{"compound": "Cd2HgSSe2(11-20) slab", "space_group": "P3m1, #156", "system": "4.3 Å film", "method": "HISS", "ionization energy [eV]": 6.5}
{"compound": "V2Mn4GeSi", "space_group": "P4/mmm", "system": "neutral V-on-Ge antisite, 32-atom cell", "method": "GAM", "remark": "doubtful", "density of states within about 0.4 eV of the Fermi energy [states/eV per atom]": 0.563, "spin polarization near the Fermi level [%]": -64.46, "net spin magnetisation per cell [Bohr magnetons]": 7.098, "maximum spin magnetic moment on a single atom [Bohr magnetons]": 1.153}
{"compound": "Au5Ag(10-10) slab", "space_group": "P-62m, #189", "system": "4.3 Å film", "method": "r²SCAN+SOC", "calculated electronic band gap [eV]": 0.0}
{"compound": "PtAgBi2", "space_group": "P-3m1", "system": "(10-10) surface, 11.5 Å film", "method": "r2SCAN", "electron work function [eV]": 4.1}
{"compound": "Sc3SiC", "space_group": "Pm-3m", "system": "neutral Sc vacancy, 40-atom cell, from the pure elements", "method": "HSE06", "remark": "doubtful: it includes the strain energy of another functional's geometry", "energy of formation [eV]": 2.3}
{"compound": "ScInN2", "space_group": "P3m1", "method": "r2SCAN", "calculated widest gap in the density of states around EF [eV]": 1.176, "calculated HOMO-LUMO energy gap ΔEHL [eV]": 1.176}
{"compound": "CdHgSeTe", "space_group": "P3m1, #156", "method": "r2SCAN", "lattice parameter a [Å]": 4.505, "cell parameter along the c axis [Å]": 22.01}
{"compound": "YFe6Ga6", "space_group": "Immm, #71", "system": "neutral gallium vacancy defect (Vac_Ga) (site 3 of 3), 26-atom cell", "method": "HSE06", "density of states within about 0.4 eV of the Fermi energy [states/eV per atom]": 0.372, "spin polarization near the Fermi level [%]": -11.72, "net spin magnetisation per cell [Bohr magnetons]": 31.08, "maximum spin magnetic moment on a single atom [Bohr magnetons]": 2.922}
{"compound": "Ca2Pd3AgAs4", "space_group": "P-4m2", "system": "neutral Ag interstitial, 40-atom cell, from the pure elements", "method": "LDA", "remark": "doubtful: it includes the strain energy of another functional's geometry", "energy of formation [eV]": 1.1}
{"compound": "TiPdSi(10-10) slab", "space_group": "P-62m, #189", "system": "9.2 Å film", "method": "HSE06", "calculated electronic band gap [eV]": 0.0}
{"compound": "CrCoP(0 0 1) slab", "space_group": "Pnma, #62", "system": "6.6 Å film", "method": "vdW-DF-C09", "magnetization M [μB per atom]": 0.6}
{"compound": "Zr3S2Se4", "space_group": "C2/m, #12", "system": "2D sheet, 3 layers", "method": "GLLB-SC", "reciprocal of the direction-averaged inverse hole effective mass [m_0]": 0.242}